First-principles data

We ran r²SCAN on ordered La3In0.75Al0.25 (space group P4/mmm) and found that its electric field gradient Vzz at Al is -0.30 ×10²¹ V/m², its aluminum electric field gradient (EFG) asymmetry parameter is 0.00, its absolute value of eQV_zz/h at the aluminum nucleus is 1.05 MHz and its Al NQR frequency ν_NQR (highest line) is 0.315 MHz.

We ran r²SCAN on Li2TmScSe4 (space group P2/m) and found that its electric field gradient Vzz at Sc is -0.21 ×10²¹ V/m², its scandium electric field gradient (EFG) asymmetry parameter is 0.77, its absolute value of eQV_zz/h at the scandium nucleus is 1.13 MHz and its Sc NQR frequency ν_NQR (highest line) is 0.226 MHz.

We ran r²SCAN on Cr4AlC2P (space group P-6m2) and found that its electric field gradient Vzz at P is -4.95 ×10²¹ V/m² and its phosphorus electric field gradient (EFG) asymmetry parameter is 0.25.

We ran r2SCAN+U on CaNiP4O12 (space group C2/c) and found that its electric field gradient Vzz at Ca is 1.89 ×10²¹ V/m², its calcium electric field gradient (EFG) asymmetry parameter is 0.90, its absolute value of eQV_zz/h at the calcium nucleus is 1.86 MHz, its Ca NQR frequency ν_NQR (highest line) is 0.365 MHz, its electric field gradient Vzz at Ni is -1.55 ×10²¹ V/m² and its nickel electric field gradient (EFG) asymmetry parameter is 0.23.

We ran r2SCAN+U+rVV10 on NH4Fe(HCO2)Cl2 (space group C2/c) and found that its electric field gradient Vzz at Cl is -4.20 ×10²¹ V/m², its chlorine electric field gradient (EFG) asymmetry parameter is 0.17, its absolute value of eQV_zz/h at the chlorine nucleus is 8.29 MHz and its Cl NQR frequency ν_NQR (highest line) is 4.16 MHz.

When KGe3AsP2 (space group Pmc21) is calculated with r2SCAN+rVV10, the electric field gradient Vzz at K is -2.28 ×10²¹ V/m², the potassium electric field gradient (EFG) asymmetry parameter is 0.62, the absolute value of eQV_zz/h at the potassium nucleus is 3.32 MHz, the K NQR frequency ν_NQR (highest line) is 1.76 MHz, the electric field gradient Vzz at As is -7.23 ×10²¹ V/m² and the arsenic electric field gradient (EFG) asymmetry parameter is 0.46.

When Na5Co3F12 (space group P-62m) is calculated with r2SCAN+U, the electric field gradient Vzz at Co is -8.55 ×10²¹ V/m², the cobalt electric field gradient (EFG) asymmetry parameter is 0.88, the absolute value of eQV_zz/h at the cobalt nucleus is 86.8 MHz and the Co NQR frequency ν_NQR (highest line) is 17.1 MHz.

We ran r²SCAN on LuRuB2 (space group Pnma) and found that its electric field gradient Vzz at Lu is 8.06 ×10²¹ V/m², its lutetium electric field gradient (EFG) asymmetry parameter is 0.43, its absolute value of eQV_zz/h at the lutetium nucleus is 680 MHz, its Lu NQR frequency ν_NQR (highest line) is 143 MHz, its electric field gradient Vzz at Ru is 5.85 ×10²¹ V/m² and its ruthenium electric field gradient (EFG) asymmetry parameter is 0.87.

We ran r²SCAN on TiTaRh6 (space group P4/mmm) and found that its electric field gradient Vzz at Ti is -0.02 ×10²¹ V/m².

When Cu3ZnGe (space group P-1) is calculated with r²SCAN, the electric field gradient Vzz at Zn is -3.47 ×10²¹ V/m², the zinc electric field gradient (EFG) asymmetry parameter is 0.21, the absolute value of eQV_zz/h at the zinc nucleus is 10.2 MHz, the Zn NQR frequency ν_NQR (highest line) is 3.05 MHz, the electric field gradient Vzz at Ge is 5.75 ×10²¹ V/m² and the germanium electric field gradient (EFG) asymmetry parameter is 0.77.

When BaErAgS3 (space group C2/m) is calculated with r²SCAN, the electric field gradient Vzz at Ag is -5.57 ×10²¹ V/m², the silver electric field gradient (EFG) asymmetry parameter is 0.33, the electric field gradient Vzz at Ba is -4.82 ×10²¹ V/m², the barium electric field gradient (EFG) asymmetry parameter is 0.67, the absolute value of eQV_zz/h at the barium nucleus is 27.5 MHz and the Ba NQR frequency ν_NQR (highest line) is 14.8 MHz.

When RbTlBeCl4 (space group P21/m) is calculated with r2SCAN+rVV10, the electric field gradient Vzz at Be is 0.047 ×10²¹ V/m², the beryllium electric field gradient (EFG) asymmetry parameter is 0.53, the absolute value of eQV_zz/h at the beryllium nucleus is 0.060 MHz and the Be NQR frequency ν_NQR (highest line) is 0.031 MHz.

When Ra2VSi2O8 (space group P4bm) is calculated with r2SCAN+U, the electric field gradient Vzz at Si is 2.91 ×10²¹ V/m² and the silicon electric field gradient (EFG) asymmetry parameter is 0.88.

When Cs3Tl2NpCl9 (space group P-3m1) is calculated with r2SCAN+U, the electric field gradient Vzz at Tl is -2.30 ×10²¹ V/m² and the thallium electric field gradient (EFG) asymmetry parameter is 0.00.

We ran r²SCAN on FePd6Sn (space group P4/mmm) and found that its electric field gradient Vzz at Fe is 0.09 ×10²¹ V/m² and its iron electric field gradient (EFG) asymmetry parameter is 0.00.

When KTl2AsCl6 (space group R-3) is calculated with r2SCAN+rVV10, the electric field gradient Vzz at K is 1.66 ×10²¹ V/m², the potassium electric field gradient (EFG) asymmetry parameter is 0.00, the absolute value of eQV_zz/h at the potassium nucleus is 2.42 MHz, the K NQR frequency ν_NQR (highest line) is 1.21 MHz, the electric field gradient Vzz at Tl is 2.16 ×10²¹ V/m² and the thallium electric field gradient (EFG) asymmetry parameter is 0.00.

We ran r²SCAN on MgAl2O4 (space group Pnma) and found that its electric field gradient Vzz at Mg is -1.61 ×10²¹ V/m², its magnesium electric field gradient (EFG) asymmetry parameter is 0.36, its absolute value of eQV_zz/h at the magnesium nucleus is 7.75 MHz and its Mg NQR frequency ν_NQR (highest line) is 2.27 MHz.

We ran r2SCAN+rVV10 on C13H17BrN2O (space group P21) and found that its electric field gradient Vzz at O is 17.1 ×10²¹ V/m², its oxygen electric field gradient (EFG) asymmetry parameter is 0.86, its absolute value of eQV_zz/h at the oxygen nucleus is 10.6 MHz, its O NQR frequency ν_NQR (highest line) is 2.86 MHz, its electric field gradient Vzz at Br is 5.93 ×10²¹ V/m² and its bromine electric field gradient (EFG) asymmetry parameter is 0.59.

We ran r2SCAN+rVV10 on KMo3S3 (space group P63/m) and found that its electric field gradient Vzz at K is 0.52 ×10²¹ V/m², its potassium electric field gradient (EFG) asymmetry parameter is 0.00, its absolute value of eQV_zz/h at the potassium nucleus is 0.759 MHz, its K NQR frequency ν_NQR (highest line) is 0.380 MHz, its electric field gradient Vzz at Mo is 6.76 ×10²¹ V/m² and its molybdenum electric field gradient (EFG) asymmetry parameter is 0.85.

We ran r²SCAN on ScAl5 (space group Cmmm) and found that its electric field gradient Vzz at Sc is 0.06 ×10²¹ V/m², its scandium electric field gradient (EFG) asymmetry parameter is 0.76, its absolute value of eQV_zz/h at the scandium nucleus is 0.333 MHz and its Sc NQR frequency ν_NQR (highest line) is 0.067 MHz.

We ran r2SCAN+rVV10 on La4CuAu2Sb8 (space group I-42m) and found that its electric field gradient Vzz at La is 1.47 ×10²¹ V/m², its lanthanum electric field gradient (EFG) asymmetry parameter is 0.84, its absolute value of eQV_zz/h at the lanthanum nucleus is 7.34 MHz, its La NQR frequency ν_NQR (highest line) is 1.46 MHz, its electric field gradient Vzz at Cu is -0.79 ×10²¹ V/m² and its copper electric field gradient (EFG) asymmetry parameter is 0.00.

We ran r²SCAN on Nb3Ru3Ge2Si (space group P31m) and found that its electric field gradient Vzz at Nb is -4.59 ×10²¹ V/m², its niobium electric field gradient (EFG) asymmetry parameter is 0.06, its absolute value of eQV_zz/h at the niobium nucleus is 35.5 MHz, its Nb NQR frequency ν_NQR (highest line) is 5.91 MHz, its electric field gradient Vzz at Ru is -2.77 ×10²¹ V/m² and its ruthenium electric field gradient (EFG) asymmetry parameter is 0.19.

When Bi2ScAlO6 (space group P21/c) is calculated with r²SCAN, the electric field gradient Vzz at Bi is -14.1 ×10²¹ V/m², the bismuth electric field gradient (EFG) asymmetry parameter is 0.22, the absolute value of eQV_zz/h at the bismuth nucleus is 144 MHz, the Bi NQR frequency ν_NQR (highest line) is 24.0 MHz, the electric field gradient Vzz at Sc is 0.27 ×10²¹ V/m² and the scandium electric field gradient (EFG) asymmetry parameter is 0.85.

We ran r²SCAN on LaGaSi (space group P63/mmc) and found that its electric field gradient Vzz at Ga is -1.94 ×10²¹ V/m², its gallium electric field gradient (EFG) asymmetry parameter is 0.00, its absolute value of eQV_zz/h at the gallium nucleus is 8.02 MHz, its Ga NQR frequency ν_NQR (highest line) is 4.01 MHz, its electric field gradient Vzz at Si is -2.38 ×10²¹ V/m² and its silicon electric field gradient (EFG) asymmetry parameter is 0.00.